DFT results

crystal, system, theory, remark, polarisation switching barrier [meV per 4-atom cell]
single-layer GeS with the SnS-type structure, "at +4% strain along the armchair axis with the other axis held, uniform polarization reversal at fixed lattice", r2SCAN, not checked against measurements, 822.76
one-monolayer-thick SnS nanosheet adopting the SnS structure type, "biaxial strain: -4%, polarization reversal: uniform, lattice: fixed", HSE06 on r²SCAN+rVV10 geometries, not checked against measurements; not at this method's own saddle, 36.60
single-layer GeSe with the SnS-type structure, "at +4% strain along the zigzag axis with the other axis held, uniform polarization reversal at fixed lattice", r2SCAN, not checked against measurements, 451.59
single-layer SnTe with the SnS-type structure, "at +2% strain along the armchair axis with the other axis held, uniform polarization reversal at fixed lattice", LDA, not checked against measurements, 1.06
single-layer SnSe with the SnS-type structure, "biaxial strain: -4%, polarization reversal: uniform, lattice: fixed", HSE06 on r²SCAN+rVV10 geometries, not checked against measurements; not at this method's own saddle, 21.21